Calculated properties

With r2SCAN + a Boltzmann size-effect model, we obtain for ScPtGa (No. 62) ((010)-oriented single crystal, current direction [100], completely diffuse boundary scattering at the surfaces) (remark: not checked against measurements; its bulk resistivity comes from a calculation that missed its lab check) a thin-film resistivity at 295 K and 5 nm thickness of 28.9 uOhm cm, a thin-film resistivity at 295 K and 10 nm thickness of 25.4 uOhm cm and a thin-film resistivity at 295 K and 20 nm thickness of 23.6 uOhm cm. With RPBE + harmonic transition-state theory on rescaled r2SCAN geometries and vibrations, we obtain for phosphorus hopping between interstitial positions in NiSi (nickel monosilicide) (No. 62) (kick-out configuration with P in place of Si at the energy minimum, transport along the fastest axis [010]) (remark: not checked against measurements; the lowest interstitial has a host atom off its site, which may take a high barrier to reach; in the undisturbed crystal it would dissolve less, bind to vacancies much more strongly and perhaps move faster; one saddle of the network is mostly a move of host atoms, with an assumed prefactor; most of the impurity would be trapped at vacancies, so a measured diffusivity would be lower; reaching this path from the most stable site may cost more) a log10 of the diffusion coefficient in m²/s at 100 °C of -26.9, a log10 of the diffusion coefficient in m²/s at 400 °C of -18.1, a log10 of the diffusion coefficient in m²/s at 800 °C of -14.0, a diffusion activation energy Q (from the slope of the Arrhenius plot at 400 °C) of 1.47 eV and a log10 D<sub>0</sub> (D<sub>0</sub> in m²/s, T = 400 °C) of -7.1. With r2SCAN meta-GGA, we obtain for a Zn atom (bonded to 4 O at 1.92 to 1.99 Å) (the lower in coupling of 2 such) in amorphous InZnO_x (In/Zn = 1/3) (defect-free, melt-quenched sample 6) (remark: such values missed their lab check; a learned potential made the glass; the sign means little, as η is near 1) a nuclear quadrupole coupling constant C_Q of ⁶⁷Zn of -9.0 MHz and an asymmetry parameter η of the electric field gradient tensor of 0.99. With r2SCAN meta-GGA, we obtain for a-Sn-Zn-O (Sn:Zn = 1:2) containing an H_i defect (q = -1, H attached to an O that binds Sn at 2.11 Å, Sn at 2.15 Å and Zn at 2.23 Å, with the second-nearest O 1.5 Å from H) (remark: a learned potential made the glass; this method's wavenumbers just missed their lab check) a harmonic O–H stretch wavenumber of 2471 cm⁻¹, an oxygen–hydrogen bond length of 1.030 angstrom and a Bader charge of H of 0.64 e. Calculations on B bound to the Si vacancy in TaSi<sub>2</sub> (tantalum disilicide) (No. 180) (7 Si and 5 Ta around B, counting Si vacancy formation relative to pure Si, B chemical potential set by its α-rhombohedral phase) with r2SCAN meta-GGA (remark: not checked against measurements) yield an E<sub>sol</sub> (no ZPE) of 1.41 eV. Calculations on a Ga atom (bonded to 5 O; 2.77 Å from the defect) at interstitial H (charge +1; as a hydroxyl; nearest metals Ga at 2.4 Å, Ga at 2.4 Å, Ga at 2.8 Å, Zn at 3.0 Å and Ga at 3.1 Å) in amorphous In-Ga-Zn oxide (In:Ga:Zn = 1:4:1) with LAK on r2SCAN geometries (remark: such values missed their lab check; a learned potential made the glass) yield a ⁷¹Ga QCC (C_Q) of 18.0 MHz. With harmonic transition-state theory on rev-vdW-DF2, we obtain for the dissociation of adsorbed Si<sub>3</sub>H<sub>8</sub> into adsorbed SiH<sub>3</sub>SiHSiH<sub>3</sub> and H on the Ni-covered, Si-terminated NiSi<sub>2</sub>(111) surface (15.6 Ni nm⁻²) (slab cell with a surface area of 1.15 nm²) (remark: this method missed its lab check on clean surfaces' barriers; the barrier may be far too high, as the path may not begin at the reactant's lowest pose) a log10 of the reactive sticking coefficient at 300 °C of 0.0. With LAK on r2SCAN geometries, we obtain for an O atom (bonded to 1 Ga and 2 Zn; 2.74 Å from the defect) at an O vacancy holding one H (charge -1; as H on metal; the missing O was bonded to 2 Ga and 2 Zn; nearest metals Ga at 1.7 Å, Zn at 2.1 Å, Ga at 2.3 Å, Zn at 2.4 Å and Zn at 2.8 Å) in amorphous Ga-Zn oxide (Ga:Zn = 1:1) (remark: such values missed their lab check; a learned potential made the glass; it may ionize in a larger cell; metals trap two of the electrons) a ¹⁷O NMR quadrupolar coupling parameter C_Q of 4.26 MHz. Calculations on an O atom (neighbours Zn at 2.01 Å (which has 5 O), In at 2.15 Å (5 O), In at 2.22 Å (6 O), In at 2.24 Å (5 O)) in amorphous In-Ga-Zn-O (In:Ga:Zn = 4:2:3) (no defects, quench #5, broadening = 1 eV, energy calibrated to expt. ZnO peak) with LAK with a full core hole on r2SCAN geometries (remark: not checked against measurements; a learned potential made the glass) yield a σ<sub>peak</sub> (O K-edge absorption, 1st of 3 peaks) of 1.20 Mb, an O K-edge XAS intensity at the top of peak 2 of 3 (as a cross section) of 0.56 Mb and an O K-edge absorption cross section at the 3rd of 3 peaks of 0.55 Mb. With HSE06 hybrid DFT, we obtain for oxygen interstitial close to the SiO<sub>2</sub>/Si<sub>3</sub>N<sub>4</sub> interface (host a-Si<sub>3</sub>N<sub>4</sub>, depth from interface 2: 1.4 Å, bonded neighbors: 2 Si at q = +2, 2 Si at q = -2) (remark: one site in one model; shallow levels aren't counted; includes a wider rearrangement of the stack; the defect moves or rebonds away from this site; its depth differs with its charge) a stable charge state at the a-Si<sub>3</sub>N<sub>4</sub> VBM of 2 e and a q at E<sub>F</sub> = E<sub>CBM</sub> of amorphous Si<sub>3</sub>N<sub>4</sub> of -2 e. Calculations on the band of the Mo-O stretch of O bonded to C and three Mo (mixed with the skeletal bend at Mo bonded to 10 Mo and O; the lower in wavenumber of 2 such; one mode per cell) at the reacting site before the step OMe* → H2C=O* + H* (earlier: OMe is adsorbed alone) on uncovered (110) face of molybdenum (1.1 nm² per periodic cell) with DFT (PBEsol) (remark: not checked against measurements) yield an IR intensity per cell with the field normal to the surface of 0.1 km/mol. Calculations on a palladium substitutional on zirconium in monoclinic zirconium oxide (net spin moment: 0 μB for charge -2, 1 μB for charge -3) with DD-r2SCAN (remark: from an extrapolated curve; such barriers missed their lab check, and real ones can be far lower) yield an E<sub>b</sub>,n (classical, CC diagram, q = -2 before capture) of 0.01 eV. With r2SCAN meta-GGA, we obtain for an O atom (bonded to 3 In; 2.72 Å from the defect) at an O vacancy holding one H (charge -1; as H on metal; the missing O was bonded to 4 In; nearest metals In at 1.9 Å, In at 2.1 Å, In at 2.4 Å, In at 2.9 Å and Ga at 3.5 Å) in amorphous In-Ga-Zn oxide (In:Ga:Zn = 3:2:1) (remark: not checked against measurements; a learned potential made the glass; it may ionize in a larger cell; metals trap two of the electrons, and in HSE06 such forms are almost never as stable as charge +1; without the cell's charged background, about 0.2 eV higher per unit of positive charge; with the core hole its sign may differ) an O 1s XPS binding energy shift (initial-state approximation) referenced to the mean of all O sites in the defect-free film of -0.51 eV and an initial-state chemical shift of the O 1s XPS binding energy from the same atom's defect-free value of -0.14 eV. With r2SCAN molecular dynamics, we obtain for the recoil ejection of SiF from the surface of Si(110), with one H on each top Si atom, then modified (H replaced by F: 0.8 per nm²) (kick along the outward normal to the group SiF as a whole, which has 3 Si-Si bonds to the surface and whose Si lies 1.31 Å below the highest atom, 1.25 nm² cell at 0 K, one trajectory after a recoil of 10.1 eV) a force pulling the SiF fragment back toward the surface at 93.6 fs of 1.08 eV/Å and a force pulling the SiF fragment back toward the surface at 120.6 fs of 0.33 eV/Å. With r2SCAN+rVV10, we obtain for the reaction Sr-O + NH3 → Sr-NH2 + H-O of one molecule with one Sr-O bond in glassy SrTiO<sub>3</sub> (at one 2.54 Å bond picked for a low transition state, with the attacked Sr bonded to 6 O, and the leaving O to 1 Ti and 3 Sr at angles of 98°, 109° and 133° to the bond, before the molecule comes) (remark: a learned potential made the glass) a Bader charge on the attacked Sr atom of 1.62 e and a Bader charge on the leaving O atom of -1.29 e. Calculations on Sc on Mg's site next to a vacancy of Mg in MgO (Fm-3m) (in its lowest form at each charge) with HSEsol (remark: not checked against measurements) yield a charge-state -1 relaxation volume, Fermi level pinned to the valence band edge of 5.2 Å3, a relaxation volume (charge state -1, electron reservoir at the CBM) of -4.9 Å3, a minimum dE_f/dε over defect orientations for biaxial tensile strain in the (001) plane, q = -1, E<sub>F</sub> at the VBM of -84 meV/%, a (dE_f/dε_∥)_max over orientations, (001) biaxial strain, tension positive, q = -1, E<sub>F</sub> = E<sub>VBM</sub> of -67 meV/%, a strain derivative of the defect formation energy for uniaxial stress along [110] (tensile strain positive), charge state -1, E<sub>F</sub> at the VBM, minimum over defect orientations of -39 meV/% and a maximum strain derivative of the defect formation energy over orientations, uniaxial tension along [110], charge state -1, Fermi level at the VBM of -26 meV/%. With RPBE//r2SCAN+rVV10, we obtain for the reaction N(surface) + H2O(g) + 1/2 H2(g) → O(surface) + NH3(g) on initially clean ZrN(100) with 4.8 nm⁻² N exchanged for O (0.84 nm² slab cell) (remark: not checked against measurements) a mean differential reaction energy over the range from zero to this coverage of -0.20 eV and an average reaction energy from 2.4 per nm² to this coverage of -0.13 eV. With HSE06 hybrid DFT, we obtain for a sodium interstitial complexed with a boron substitutional on silicon in alpha-quartz silicon(IV) oxide (charge +1, spin 1/2, about C1 symmetry, nucleus: Si with 4 O at 1.59 to 1.67 Å, 1.67 Å from the atom with the most spin) (remark: not fully relaxed) a Voronoi atomic spin population ρ of -0.006 electrons, a s contribution to the site's PAW-sphere spin magnetisation of -0.004 electrons and a p-orbital spin population in the atom's PAW sphere of -0.009 electrons. With r2SCAN meta-GGA, we obtain for an O atom (neighbours Ga at 1.81 Å (which has 4 O), Zn at 2.01 Å (3 O), In at 2.43 Å (6 O), In at 2.51 Å (6 O); 3.15 Å from the defect) at an O vacancy (charge 0; the missing O was bonded to 3 In and 1 Zn; nearest metals In at 1.7 Å, Zn at 1.8 Å, In at 2.1 Å, In at 2.6 Å and Zn at 3.5 Å) in amorphous In-Ga-Zn-O (In:Ga:Zn = 2:1:2) (remark: such values missed their lab check; a learned potential made the glass) a ¹⁷O NMR quadrupolar coupling parameter C_Q of -2.92 MHz and an asymmetry parameter η of the electric field gradient tensor of 0.72. Calculations on subsurface interstitial B under the Al-terminated NiAl(100) surface (1.5 B atoms/nm², most stable site up to 2.15 Å deep) with r2SCAN+rVV10 on rescaled rev-vdW-DF2 geometries (remark: the same calculation in rev-vdW-DF2 missed its lab check on pure metals; a host atom moved far off its site; metastable, as a structure with a displaced host atom lies lower) yield an energy relative to adsorbed B of 2.26 eV. Calculations on one impact of a neutral 5 eV Cl atom on NH<sub>2</sub>/NH-terminated amorphous Si<sub>3</sub>N<sub>4</sub> after structural rearrangement (normal incidence, impact line 1.12 Å from a N atom 4.2 Å below the top and 0.41 Å from a Si atom 5.2 Å below the top, slab at 0 K) with r2SCAN molecular dynamics (remark: not checked against measurements; an atom too slow to escape was removed all the same; one trajectory, not a mean; a learned potential made the glass) yield a number of target bonds broken and not re-formed of 0.00. Calculations on a Zn atom (in C2H5Zn; bonded to C, and to 2 N of the surface) of the adsorbed product of the step N-H* + ZnEt2 → N-ZnEt* + C2H6 on NH<sub>2</sub>/H-terminated AlN(10-10) (one NH<sub>2</sub> on each top-layer Al, one H on each top-layer N) (adsorbed at a surface density of 1.08 × 10¹⁴ per cm²) with r2SCAN ΔSCF on r2SCAN+rVV10 geometries (remark: its lab check passed, but had no case like this; its calibration, in a metal, may not carry over; the product may have lower forms) yield a binding energy E<sub>b</sub> of the zinc 2p3/2 level with respect to the vacuum level of the surface without adsorbates (calibrated to one measured line) of 1026.10 eV. Calculations on an O atom (neighbours Zn at 2.02 Å (which has 5 O), In at 2.03 Å (5 O), In at 2.05 Å (6 O)) in amorphous In-Ga-Zn oxide (In:Ga:Zn = 5:1:3) (defect-free, quenched sample 5) with r2SCAN ΔSCF (remark: not checked against measurements; a learned potential made the glass) yield an O 1s core-level binding energy shift relative to the O average in the defect-free film of -0.39 eV. Calculations on a lone Ti adatom at a square-microfaceted A step on Ir(111) with transition-state theory on RPBE with r2SCAN+rVV10's prefactor (remark: the same calculation in r2SCAN+rVV10 missed its lab check on barriers) yield a per-path rate constant for interlayer hopping down the step at 25 °C of 7.0 s⁻¹, a per-path rate constant for interlayer hopping down the step at 100 °C of 1600 s⁻¹, a per-path rate constant for interlayer hopping down the step at 250 °C of 750000 s⁻¹ and a per-path rate constant for interlayer hopping down the step at 400 °C of 2.3e+07 s⁻¹. With transition-state theory on r2SCAN+rVV10, we obtain for the reaction O-GaCl2* + H2O → O-GaCl(OH)* + HCl (co-reactant's ligand exchange; following O-H* + GaCl3 → O-GaCl2* + HCl; the grafted Ga is bonded to one O and one OH of the surface) on hydroxylated rutile SnO<sub>2</sub>(110) with 4.7 terminal OH and 4.7 μ-OH per nm² (in-plane supercell area 1.29 nm²) (remark: this method missed its lab check on barriers; sensitive to the slab's thickness; the products lie above the transition state) a log10(k/s⁻¹) from the adsorbed state at 300 °C of 5.7 and a log10(k/s⁻¹) from the adsorbed state at 400 °C of 6.8. Calculations on the reaction O-H* + O-Si(SiCl3)Cl2* → (O)2Si(SiCl3)Cl* + HCl (later ligand exchange; following O-H* + Si2Cl6 → O-Si(SiCl3)Cl2* + HCl; the grafted Si is bonded to one OH of the surface; SiCl3 = trichlorosilyl) on hydroxylated monoclinic HfO2(-111), with 2.3 terminal OH and 2.3 bridging OH per nm² (1.31 nm² cell) with r2SCAN+rVV10 (remark: not checked against measurements; a surface group had already gained or lost an atom, unlike in the equation; the starting fragment isn't quite the equation's) yield a reaction energy to the separated products of 0.84 eV. With scalar-relativistic CCSD(T), we obtain for a pair of neutral Fe and Y atoms in vacuum (lowest state found, head-on (180° c.m. scattering), c.m. energies) (remark: not checked against measurements; less sure, as one determinant describes the pair poorly) a distance of closest approach at 10 eV of 1.412 angstrom. With DFT (PBEsol), we obtain for wurtzite ZnO containing 8.33 at.% cadmium relative to total cations ((0001) film, +1% biaxial strain, one Zn<sub>44</sub>Cd<sub>4</sub>O<sub>48</sub> SQS, single-domain) (remark: not checked against measurements; the gap is narrow, which makes responses unsure) an elastic constant C<sub>11</sub> of 192 GPa, an elastic constant C<sub>12</sub> of 117 GPa, an elastic constant C<sub>13</sub> of 104 GPa, an elastic constant C<sub>33</sub> of 186 GPa and an elastic constant C<sub>44</sub> of 36 GPa. Calculations on a Ga atom (bonded to 5 O; 3.30 Å from the defect) at an O vacancy holding two H (charge 0; as two H on metals; the missing O was bonded to 3 Ga; nearest metals Ga at 1.8 Å, Ga at 1.9 Å, Ga at 2.0 Å, Ga at 2.8 Å and Ga at 3.2 Å) in non-crystalline Ga<sub>2</sub>O<sub>3</sub> with r2SCAN meta-GGA (remark: such values missed their lab check; a learned potential made the glass) yield a ⁷¹Ga QCC (C_Q) of -11.7 MHz and an asymmetry parameter η of the electric field gradient tensor of 0.57. Calculations on the aqueous-phase reaction in which ClO⁻ oxidizes the Ge-Ge bond of the germanium model cluster Ge(GeH<sub>3</sub>)<sub>2</sub>(OH)-GeH<sub>3</sub> (single-step oxidation in 1 M etchant, 3 extra water molecules treated explicitly) with r2SCAN-D4/SMD//B3LYP-D4 (remark: this method missed its lab check; only the oxidant's O transfer was searched, and its Cl transfer may be much faster; ωB97M-V's barriers for Ge and SiGe are far above those from measured etch rates) yield a maximum Gibbs energy rise from the reactants or any minimum to a later transition state at 25 °C of 60.6 kJ mol⁻¹ and a log10 of the reaction rate per bond in 1/s from the Eyring equation at 25 °C with 1 M etchant of 2.2. With r2SCAN meta-GGA, we obtain for Bi at the Σ7(111) twist GB in fcc Cu (1 solute atom per 1.16 nm²) (remark: not checked against measurements) an energy change on moving the solute from a substitutional site in bulk Cu to its most stable site on either fracture surface of -2.78 eV. With PBEsol on HSE06 geometries, we obtain for Si on As's site next to Zn on Ga's site in zinc-blende GaAs (F-43m) (charge -1, spin 1/2, about C3v symmetry, nucleus: Si with 3 Ga at 2.38 Å and 1 Zn at 2.55 Å, part of the defect and with the most spin) a Voronoi atomic spin population ρ of 0.265 electrons.